crystal; symmetry; functional; remark; enthalpy of formation [eV atom⁻¹]; experiment
In2Ga4Te5Se; Cm, monoclinic; PET-OMAD-S+D3(BJ) (machine-learned potential); -; -0.3; -
CaSeO4; Cmce; r2SCAN; -; -1.8; CaSeO4 (phase not stated): formation enthalpy -1112.1 kJ/mol (powder, 298 K, solution calorimetry)
Hf2Ta2Se2TeS5; Cm; rVV10; -; -1.2; -
Zr4GaSi; P4/mcc, tetragonal; SevenNet-0 (machine-learned potential); -; -0.6; -
Ca2NiCu; R3m; mBEEF; doubtful: it includes the strain energy of another functional's geometry; -0.1; -
CaZrNbVO8; I-4m2; PBEsol; -; -2.9; -
La4Si3; I-43d, cubic; r2SCAN; -; -0.8; -
SrIrSi; P2_13, cubic; PBEsol; -; -0.7; -
Nb2IrRh; P4/mmm, tetragonal; r2SCAN; -; -0.5; -
YScPt; P-62m, hexagonal; HSE06; doubtful: it includes the strain energy of another functional's geometry; -1.1; -
SmScGe; I4/mmm, tetragonal; PBEsol; -; -0.7; -
VInO3; R3c, rhombohedral; AM05; doubtful: it includes the strain energy of another functional's geometry; -1.9; -
PdNi5Se8; F-43m; HSE06; doubtful: it includes the strain energy of another functional's geometry; -0.3; -
ScPd2Sn; P6_3/mmc, hexagonal; PBEsol; -; -0.9; -
MnPt4Co2Ni2; Immm, orthorhombic; r2SCAN; -; -0.2; -
BaCaAg2As2; P-3m1, trigonal; optB88-vdW; doubtful: it includes the strain energy of another functional's geometry; -0.9; -